DFT results

Crystal, Space group, System, Functional, Remark, Result
rearranged form of amorphous SiO2 with F, -, "one impact of a neutral 25 eV Ar atom, incident along the normal, aimed at a point 0.1 Å from the middle of the widest gap between the top atoms, on a line that passes 1.84 Å from F 0.5 Å below the top and 1.56 Å from O 1.2 Å below the top, slab at 0 K", r2SCAN molecular dynamics, "not checked against measurements; the total energy wasn't well conserved; one trajectory, not a mean; a learned potential made the glass", final kinetic energy of the scattered Ar atom 0.55 eV; ratio of outgoing to incoming kinetic energy for scattered argon 2.2 %
exit-channel complex of the gas-phase WCl5 + Zn(C2H5)2 → W(C2H5)Cl4 + Zn(C2H5)Cl ligand exchange, -, total electron spin 1/2, ωB97X-V, -, additional inter-reactant W–H bond distance 2.27 Å; MBO(W–H) for the additional bond between reactants 1 and 2 0.16; r(Cl-Zn) for the shorter additional inter-reactant bond 2.46 Å; bond order (Mayer) of the shorter extra chlorine–zinc bond joining the two reactants 0.40; length of the longer additional bond between the reactants (Cl-Zn) 2.57 Å; Mayer bond order of the longer additional Cl-Zn bond between the two reactants 0.29
"bare Si(100), with buckled dimers (p(2×2))", -, "Cl atom (bonded to Si, and to Si of the surface) of intact adsorbed SiMe2Cl2, coverage 0.85 per nm²", HSE06 ΔSCF on r2SCAN+rVV10 geometries, "not checked against measurements; at best metastable, as a reacted form is lower", core-level Cl 2p3/2 binding-energy shift (relative to Cl bonded to Si in gaseous SiMe2Cl2) -0.31 eV
host O atom near the interface of a-HfO2 on a-InGa3Zn2O8, -, "3.4 Å into the amorphous HfO2 from interface 1, total charge +1, reaction: O-H → H on another O, sought towards the channel's middle", HSE06 + transition-state theory with a kT/h prefactor, one path at one site in one model; an end point may not be fully relaxed; may include a change elsewhere in the stack; the path dips below its end; not checked against measurements, log10(k_rev/s⁻¹) with zero-point energy correction at 125 °C 3.4; log10(k_rev/s⁻¹) with zero-point energy correction at 400 °C 7.5
gas-phase reaction TeCl(NCO)⁻ → Te(NCO) + Cl⁻, -, -, ωB97M-V//ωB97X-D3(BJ), not checked against measurements, energy of dissociation at 0 K 1.60 eV
gas-phase dissociative electron attachment e⁻ + c-C3F6O → C2F3O (SMILES F[C]1OC1(F)F) + CF3⁻, -, parent molecule: hexafluoropropylene oxide, r2SCAN-D4//ωB97X-D3(BJ), not checked against measurements, thermodynamic energy threshold E_thr at 0 K 2.35 eV
rutile titanium dioxide, -, "F on the O site, charge 0, spin 1/2, about Cs symmetry, nucleus: Ti with 6 O at 1.88 to 2.01 Å, 2.84 Å from the atom with the most spin", r2SCAN on HSE06 geometries, -, site spin magnetisation (Voronoi-cell integration) 0.156 electrons
beta-Si3N4, P63/m, "O on N's site, charge -2, spin 1/2, on the N site with 3 Si at a mean 1.74 Å, about C1 symmetry, nucleus: O with 2 Si at 1.65 to 1.68 Å, part of the defect, 1.65 Å from the atom with the most spin", HSE06, this charge is never the stable one, ¹⁷O A-tensor eigenvalue of smallest magnitude 0.23 MHz; principal component of A(¹⁷O) with the second-largest magnitude 2.74 MHz; ¹⁷O principal hyperfine coupling constant (largest in magnitude) -22.3 MHz; core correction A1c to the ¹⁷O Fermi-contact hyperfine coupling 6.35 MHz